{"formula": "ScTaO₄", "sg": "I4₁/a", "case": "at 20 gigapascals", "xc": "MACE-MPA-0 (machine-learned potential)", "volume [Å³/atom]": 10}
{"formula": "ordered Al₀.₈Ga₀.₂As", "sg": "I-4", "xc": "LDA", "volume [Å³/atom]": 22}
{"formula": "Ta₆V₂Pd", "sg": "Immm", "case": "under uniaxial strain of +0.5% in the [010] direction", "xc": "SevenNet-0 (machine-learned potential)", "remark": "doubtful: it relaxed to a cell whose proportions differ from the given one's by over 8%", "volume [Å³/atom]": 17}
{"formula": "Ta₂Mo₅", "sg": "I4/mmm", "xc": "r2SCAN", "volume [Å³/atom]": 16}
{"formula": "RbTlHg2Sb2", "sg": "P-3m1", "xc": "PBEsol", "volume [Å³/atom]": 33}
{"formula": "Co₂AuAl₄", "sg": "Imm2", "xc": "r2SCAN", "volume [Å³/atom]": 14}
{"formula": "Co₅Ge", "sg": "Cmmm", "xc": "LDA", "volume [Å³/atom]": 10}
{"formula": "Fe₄CoNi₁₅", "sg": "P4/mmm", "case": "under uniaxial strain of -1% in the [110] direction", "xc": "MEAM (force field)", "volume [Å³/atom]": 11}
{"formula": "TaNiCo2", "sg": "P4/mmm", "xc": "PET-OMat-S (machine-learned potential)", "volume [Å³/atom]": 12}
{"formula": "ordered Ga₀.₅In₀.₅P", "sg": "P3m1", "xc": "PBEsol", "volume [Å³/atom]": 23}
{"formula": "NbAlCo₂", "sg": "Amm2", "xc": "PET-OMat-S (machine-learned potential)", "volume [Å³/atom]": 13}
{"formula": "NiAl₄", "sg": "I4/m", "case": "(001) biaxial strain, ε = -1.2%", "xc": "HSE06", "volume [Å³/atom]": 14}